When iPrOH adsorbed on fluorinated bixbyite In2O3(111), with 3.4 bridging F per nm² (coverage 0.56 per nm², intact) is calculated with HSE06-D3//r2SCAN+rVV10 (remark: not checked against measurements), the E_ad (negative values indicate attraction to the surface) is -1.45 eV.

We ran rev-vdW-DF2 on HCOOH on CH₂CHCH₂-precovered Rh(111) (3.0 CH₂CHCH₂/nm²) (1.01 nm² cell) (remark: this method missed its lab check on clean surfaces) and found that its adsorption energy, with more negative values meaning stronger binding is -0.62 eV.

When HCl on Al/Rh-terminated RhAl(110) in the presence of preadsorbed chlorine (6.9 × 10¹⁴ atoms/cm²) (1.01 nm² cell) is calculated with optB88-vdW//rev-vdW-DF2 (remark: the same calculation in rev-vdW-DF2 missed its lab check on clean surfaces; an adsorbed state may be short-lived), the adsorption energy, with more negative values meaning stronger binding is -0.41 eV.

When Al(EtCp)(CH3)2 adsorbed on Al/Ru-terminated RuAl(110) is calculated with rev-vdW-DF2 (remark: this method missed its lab check; an adsorbate's ring lies on the surface, and has nearly left its metal), the adsorption energy, with more negative values meaning stronger binding is -3.14 eV and the E_f [reference phases: Al(s), CH₄(g), H₂(g)] is 5.06 eV.

We ran optB88-vdW//rev-vdW-DF2 on an adsorbed I atom on the Si-terminated CoSi₂(111) surface precovered with 3.6 CO/nm² (1.12 nm² cell) (remark: the same calculation in rev-vdW-DF2 missed its lab check on clean surfaces) and found that its adsorption energy, with more negative values meaning stronger binding is -2.24 eV and its coverage-induced change in adsorption energy from the clean surface (positive if weaker) is 0.22 eV.

When aniline adsorbed on fluorinated anatase TiO2(001), with 4.7 terminal F per nm² (coverage 0.78 per nm², intact) is calculated with HSE06-D3//r2SCAN+rVV10 (remark: not checked against measurements; the real surface's reconstruction is left out), the E_ad (negative values indicate attraction to the surface) is -1.34 eV.

When OH on rutile GeO₂(110) with a fluorinated surface of 5.6 terminal and 5.6 bridging F per nm² (coverage 0.93 per nm², intact) is calculated with rev-vdW-DF2//r2SCAN+rVV10 (remark: not checked against measurements; depends on the slab's thickness), the E_ad (negative values indicate attraction to the surface) is -0.26 eV.

We ran r2SCAN+rVV10//rev-vdW-DF2 on atomic Cl on TaSi₂(101̄2), Si termination, precovered by 5.2 Cl per nm² (1.53 nm² cell) (remark: the same calculation in rev-vdW-DF2 missed its lab check on clean surfaces) and found that its adsorption energy, with more negative values meaning stronger binding is -3.58 eV and its coverage-induced change in adsorption energy from the clean surface (positive if weaker) is 0.14 eV.

When Ru(CH2CHCHCH2)(PhEt) adsorbed on Ru(0001) precovered with 7.5 NH per nm² (1.59 nm² cell, PhEt: ethylbenzene) is calculated with optB88-vdW//rev-vdW-DF2 (remark: the same calculation in rev-vdW-DF2 missed its lab check on clean surfaces; an adsorbate's ring lies on the surface, and has nearly left its metal; the layer has a lower arrangement that the search missed), the adsorption energy, with more negative values meaning stronger binding is -1.51 eV.

We ran r2SCAN+rVV10 on CO adsorbed on GaN(10-10), with one F on each top Ga and one H on each top N (coverage 1.01 per nm², intact) (remark: not checked against measurements) and found that its E_ad (negative values indicate attraction to the surface) is -0.29 eV.

When N2H4 adsorbed on Mo(321) precovered with 12.6 NH per nm² (1.11 nm² cell) is calculated with r2SCAN+rVV10//rev-vdW-DF2 (remark: the same calculation in rev-vdW-DF2 missed its lab check on clean surfaces), the adsorption energy, with more negative values meaning stronger binding is -1.24 eV and the coverage-induced change in adsorption energy from the clean surface (positive if weaker) is 0.81 eV.

When SiH3CH3 adsorbed on Si-terminated PtSi(011) (axes b < a < c) precovered with 3.8 CH3 per nm² (1.58 nm² cell) is calculated with rev-vdW-DF2 (remark: this method missed its lab check on clean surfaces), the adsorption energy, with more negative values meaning stronger binding is -0.33 eV and the coverage-induced change in adsorption energy from the clean surface (positive if weaker) is -0.03 eV.

When NO adsorbed on bare β-Si3N4(0001) (coverage 0.67 per nm², intact) is calculated with HSE06-D3//r2SCAN+rVV10 (remark: not checked against measurements; the surface is metastable, as it has a lower form), the E_ad (negative values indicate attraction to the surface) is -2.02 eV.

We ran optB88-vdW//rev-vdW-DF2 on Co(acac)3 adsorbed on Co/Si-terminated CoSi(100) precovered with 3.8 I per nm² (1.56 nm² cell, acac: acetylacetonate) (remark: the same calculation in rev-vdW-DF2 missed its lab check on clean surfaces; the search may have missed a lower arrangement of the layer) and found that its adsorption energy, with more negative values meaning stronger binding is -1.65 eV and its coverage-induced change in adsorption energy from the clean surface (positive if weaker) is 0.67 eV.

We ran HSE06-D3//r2SCAN+rVV10 on BCl₃ on clean GaP(110) (coverage 0.80 per nm², intact) (remark: the same calculation in r2SCAN+rVV10 missed its lab check) and found that its E_ad (negative values indicate attraction to the surface) is -1.62 eV.

When NH₂ on clean ZrN(100) (coverage 0.73 per nm², intact) is calculated with r2SCAN+rVV10 (remark: this method missed its lab check; the program warned about an electronic state), the E_ad (negative values indicate attraction to the surface) is -3.58 eV.

We ran r2SCAN+rVV10 on SiMe3Cl adsorbed on Ge(111), with one Cl on each top Ge atom (coverage 0.80 per nm², intact) (remark: not checked against measurements) and found that its E_ad (negative values indicate attraction to the surface) is -0.30 eV.

We ran r2SCAN+rVV10//rev-vdW-DF2 on NiCl₂* on Ni/Si-terminated NiSi(111) precovered with 5.2 CH₃/nm² (1.16 nm² cell) (remark: the same calculation in rev-vdW-DF2 missed its lab check on clean surfaces; the layer rearranges into a higher form than its reference, and a lower one may exist; it may split as it lands) and found that its adsorption energy, with more negative values meaning stronger binding is -3.11 eV and its coverage-induced change in adsorption energy from the clean surface (positive if weaker) is 0.94 eV.

When SiH(CH₃)₃ on acac-precovered Ir(111) (3.1 acac/nm²) (1.61 nm² cell, acac: acetylacetonate) is calculated with optB88-vdW//rev-vdW-DF2 (remark: the same calculation in rev-vdW-DF2 missed its lab check on clean surfaces; the layer has a lower arrangement that the search missed; the search may have missed a lower arrangement of the layer), the adsorption energy, with more negative values meaning stronger binding is -0.49 eV.

When Al(CH₃)₃ on Al/Sc-terminated Al₃Sc(111) in the presence of preadsorbed bromine (7.7 × 10¹⁴ atoms/cm²) (1.16 nm² cell) is calculated with RPBE//rev-vdW-DF2 (remark: the same calculation in rev-vdW-DF2 missed its lab check on clean surfaces), the adsorption energy, with more negative values meaning stronger binding is 0.21 eV.

We ran RPBE//rev-vdW-DF2 on Al(CH₃)₂F on the (111) surface of platinum (remark: the same calculation in rev-vdW-DF2 missed its lab check; a bond is so stretched that an adsorbate may be little more than its pieces) and found that its adsorption energy, with more negative values meaning stronger binding is -1.09 eV and its E_form using solid Al and CH₄, HF and H₂ gases as references is -1.06 eV.

We ran optB88-vdW//rev-vdW-DF2 on Al(C₂H₅)Cl₂ adsorbate on NiAl(100), Al-terminated (remark: the same calculation in rev-vdW-DF2 missed its lab check) and found that its adsorption energy, with more negative values meaning stronger binding is -2.69 eV and its E_form using solid Al and CH₄, HCl and H₂ gases as references is -3.70 eV.

When SiH₂I₂ adsorbed on the Si/Ti termination of Ti₅Si₃(0001) is calculated with rev-vdW-DF2 (remark: this method missed its lab check; the program warned about an electronic state; an adsorbate has partly split; some starts fell apart, so it may be short-lived), the adsorption energy, with more negative values meaning stronger binding is -3.17 eV and the energy of formation from HI(g), SiH₄(g) and H₂(g) is -4.50 eV.

We ran r2SCAN+rVV10 on acetic acid adsorbed on amorphous Ta2O5 with 4.7 OH per nm² (coverage 0.79 per nm², intact) (remark: not checked against measurements; one small patch, and a learned potential made the glass; the surface is metastable, as it has a lower form; at best metastable, as a reacted form is lower in r2SCAN+rVV10) and found that its E_ad (negative values indicate attraction to the surface) is -1.30 eV.